formula  symmetry  observed  theory  remark  theoretical electronic band gap [eV]
TbRh3Sn2  P-3m1, #164  -  DFT-PBEsol  4f levels left out  0.00
KH2PO4  P-1  KH2PO4 (I-42d): band gap = 6.95 eV (298 K)  DFT-HSE06  -  7.26
Cd2SnGeP4  I-4  -  evGW0  -  1.49
Ba2LaCu2TaO8  P4/mmm, #123  -  DFT-r2SCAN  -  0.48
Bi4O4S3  Amm2, #38  -  DFT-HSE06  -  2.01
CaGa2P2  P6_3/mmc, #194  -  DFT-HSE06  -  0.76
Zn14AuGaTi16O48  R3  -  HSEsol  -  3.41
MgMoTeO6  P2_12_12, #18  -  DFT-HSE06  -  4.19